Simulation summary

| crystal | space group | system | theory | remark | result | measured |
|---|---|---|---|---|---|---|
| ordered PtS1.5Te0.5 | - | nanosheet | LDA | doubtful | IP 5.37 eV | - |
| C15 Pt2Na | Fd-3m, No. 227 | neutral Na monovacancy, 24-atom simulation cell, Pt-rich chemical potentials | rSCAN | doubtful: it includes the strain energy of another functional's geometry | formation energy E_f 1.29 eV | - |
| LuYMg | C2, No. 5 | - | PBEsol | - | average nearest-neighbor distance around Y (CN = 12) 3.380 Å; average nearest-neighbor distance around Lu (CN = 12) 3.379 Å | - |
| Ga4PAs2Sb | Cm | (010) surface, 8.2 Å film | PBE | - | E_surf 0.51 J/m² | - |
| β-GaS | P63/mmc, No. 194 | - | PBEsol+D3 | doubtful: it includes the strain energy of another functional's geometry | enthalpy of formation -0.76 eV atom⁻¹ | formation enthalpy -209.2 kJ/mol (298 K) |
| WSiC2 | P3m1, No. 156 | neutral Si antisite on the C site (next to 1 Si and 3 W), 32-atom supercell, referenced to the pure elements | LDA | doubtful: it includes the strain energy of another functional's geometry | formation energy E_f 0.72 eV | - |
| ferruccite (NaBF4) | Cmcm | - | PBEsol | - | calculated energy gap 7.96 eV | - |
| GaIn2As2Sb(11-20) slab | P3m1, No. 156 | film thickness 6.5 Å | PBEsol | - | E_surf 0.48 J/m² | - |
| TiGeSi | - | slab model of the (001) surface, thickness t ≈ 9 Å (ordered-cell indices), C substitution at the outermost Ge sites | vdW-DF-cx | - | density of electronic states g(E) within roughly 0.2 eV on either side of the Fermi level 0.437 states/eV per atom | - |
| PdPTe(010) slab | Cm, No. 8 | film thickness 3.6 Å | LDA | - | electron work function 4.95 eV | - |
| GaAgO2(11-20) slab | P3m1, No. 156 | film thickness 6.2 Å | PBE | - | electron affinity (EA) 5.10 eV | - |
| MoTaC2 | P-6m2, No. 187 | - | MACE-MPA-0 (machine-learned potential) | - | lowest q = 0 optical phonon frequency ν_opt (minus sign if imaginary) 140.3 cm^-1 | - |
| NbO | Pm-3m, No. 221 | Ta replacing Nb, substituted fraction x = 1/12 | r2SCAN | - | lattice parameter a 4.217 Å; ⟨dNN⟩ (dopant site, 4-fold coordination) 2.094 Å; relative change in volume per atom -0.003 % | - |
| NaK2Cl3 | P-3m1, No. 164 | Cs replacing K, substituted fraction x = 1/8 | r2SCAN | doubtful: it includes the strain energy of another functional's geometry | substitution energy 0.32 eV | - |
| BeZnSTe | Cm | (010) surface, 9.7 Å film | PET-OMat-S (machine-learned potential) | - | E_surf 0.21 J/m² | - |
| CrMnGe2(110) slab | Fm-3m, No. 225 | film thickness 4.1 Å | PBE | doubtful: it includes the strain energy of another functional's geometry | E_surf 0.33 J/m² | - |
| ordered Mg0.4Cd0.4Zn0.2S0.6Se0.4 | P1, No. 1 | - | PBEsol | - | directional harmonic mean hole mass ⟨1/mh*⟩⁻¹ 0.697 m_0; mixing enthalpy with respect to Imm2 Cd4ZnS3Se2 and Imm2 Mg4ZnS3Se2 -0.371 meV/atom | - |
| MgIn2Sb | Cm | (010) surface, 10.3 Å film | PBE+D3(BJ) | - | calculated energy gap 0.00 eV | - |
| ordered Ge0.5Si0.5O2(010) slab | Cmmm, No. 65 | film thickness 6.1 Å | PBE | - | calculated lowest direct bandgap 2.180 eV | - |
| Al2BAs3(11-20) slab | P3m1, No. 156 | film thickness 5.7 Å | HSE06@PBE | doubtful: the step to a band edge, which was taken from another method's bands, may not hold here | calculated energy gap 0.74 eV | - |
| ordered Ta0.5Nb0.5Ru(110) slab | P4/mmm, No. 123 | film thickness 4.3 Å | PBE | - | calculated energy gap 0.00 eV | - |
| epsilon-FeSi(001) slab | - | film thickness 13.3 Å | PBEsol | doubtful | E_surf 2.74 J/m² | - |
| LiIrGa2 | Fm-3m | Sn substituting for Ga, 1 in 16 | PBEsol | - | density of electronic states g(E) within roughly 0.4 eV on either side of the Fermi level 0.385 states/eV per atom | - |
| geikielite (TiMgO3) | - | (11-20)-oriented surface, film thickness 5.1 Å | PBEsol | - | IP 6.84 eV | - |
| Pb2ZrSnO6 | Fm-3m | - | SevenNet-l3i5 (machine-learned potential) | - | enthalpy of formation -1.89 eV atom⁻¹ | - |
| hcp Ag(0001) slab | P63/mmc, No. 194 | film thickness 9.5 Å | PBEsol | - | electron work function 4.63 eV | Ag (Fm-3m): work function 4.3 eV (approximate) |
| NbTa2HfC4 | P2/m, No. 10 | neutral Hf antisite on the Ta site (site 2 of 2), calculated in a cell of 32 atoms | r2SCAN | - | density of electronic states g(E) within roughly 0.4 eV on either side of the Fermi level 0.281 states/eV per atom | - |
| Al2InN2As(11-20) slab | P3m1, No. 156 | film thickness 5.2 Å | r²SCAN+D3(BJ) | - | E_surf 1.06 J/m² | - |
| W2RuZr3Si3 | - | slab model of the (010) surface, film thickness ca. 12 Å, Miller–Bravais indices {10-10} in the hexagonal parent, Pt substitution at the outermost Si positions | PBE | - | calculated energy gap 0.00 eV | - |
| Bi2NiPd(11-20) slab | P-3m1, No. 164 | film thickness 4.3 Å | PBE | - | density of electronic states g(E) within roughly 0.2 eV on either side of the Fermi level 0.564 states/eV per atom | - |
| rocksalt CsF | - | - | PBE0 | - | calculated largest gap near EF 8.119 eV; calculated energy of the lowest unoccupied state relative to the highest occupied state 8.119 eV | band gap 10.0 eV |
| ordered HfGe0.5Si0.5O4 | I-4, No. 82 | neutral Ge antisite on the Hf site (site 2 of 2), 24-atom supercell, referenced to the pure elements | PBEsol | doubtful | formation energy E_f 7.82 eV | - |